First-principles data

1. a-InZnO (In:Zn = 1:1), O atom (neighbours Zn at 1.93 Å (which has 4 O), Zn at 1.96 Å (2 O), Zn at 1.97 Å (5 O), In at 2.12 Å (5 O); 3.06 Å from the defect) at an O vacancy (charge 0; the missing O was bonded to 1 In and 3 Zn; nearest metals Zn at 1.4 Å, Zn at 1.8 Å, Zn at 1.9 Å, In at 2.3 Å and Zn at 3.0 Å): LAK ΔSCF on r²SCAN geometries (remark: not checked against measurements; a learned potential made the glass) core-level O 1s binding-energy shift (relative to its element's mean in the defect-free film) 0.17 eV
2. MeSH adsorbed on bare θ-TaN(0001), ending in Ta, coverage 1.12 per nm², intact: r²SCAN+rVV10 (remark: the surface is metastable, as it has a lower form; at best metastable, as a reacted form is lower in r2SCAN+rVV10) deformation energy of the surface 0.06 eV, deformation energy of the adsorbate 0.04 eV, interaction energy of the deformed adsorbate and surface -2.42 eV, nonlocal dispersion term of the adsorption energy -0.33 eV, zero-point energy change on adsorption 0.05 eV, highest harmonic wavenumber of the adsorbate 3143 cm-1
3. gas-phase reaction Ga(NEtMe)3 + HF → GaF(NEtMe)2 + HNEtMe: transition-state theory on PBE0-D3(BJ) (remark: not checked against measurements; the reactants first form a complex; the barrier from the reactants' complex may be much higher; at the collision or kT/h limit) log10 of the rate per molecule in s⁻¹ under 100 Pa of the co-reactant (200 °C) 6.9
4. 1,2,4-triazole adsorbed on amorphous SiO2 with 4.1 Si-CH3 per nm², coverage 0.69 per nm², intact: r²SCAN+rVV10 (remark: one small patch, and a learned potential made the glass) deformation energy of the surface 0.09 eV, deformation energy of the adsorbate 0.01 eV, interaction energy of the deformed adsorbate and surface -0.85 eV, nonlocal dispersion term of the adsorption energy -0.46 eV
5. Si-O bond breaking by HF(aq) in SiO₂ modeled as a Si(OSiH₃)₃-OH cluster, 3 further explicit waters, etchant at 1 mol/L, associative path: DLPNO-CCSD(T)/CBS//B3LYP-D4 plus ωB97M-V/SMD solvation (remark: this method missed its lab check; the change with temperature is unreliable) log10 of the Eyring rate per bond in s⁻¹ (80 °C, 1 mol/L of etchant) 0.3
6. an isolated pair of neutral Zn and Te atoms, lowest electronic state found: scalar-relativistic r²SCAN highest occupied orbital energy (0.7 Å apart) -2.00 eV, highest occupied orbital energy (0.8 Å apart) -3.68 eV, highest occupied orbital energy (0.9 Å apart) -6.39 eV, highest occupied orbital energy (1 Å apart) -6.80 eV, highest occupied orbital energy (1.1 Å apart) -7.08 eV, highest occupied orbital energy (1.2 Å apart) -7.22 eV
7. gas-phase dissociative electron attachment e⁻ + ZnMe(NMe2) → ZnMe⁻ + NMe2: CCSD(T)//ωB97X-D3(BJ) (remark: not checked against measurements) thermochemical threshold energy at 0 K 2.34 eV
8. an isolated pair of neutral Cl and V atoms, lowest electronic state found, the interaction energy over the bare nuclei's repulsion: scalar-relativistic r²SCAN (remark: not checked against measurements) screening function (0.5 Å apart) 0.0739, screening function (0.6 Å apart) 0.0527, screening function (0.7 Å apart) 0.0378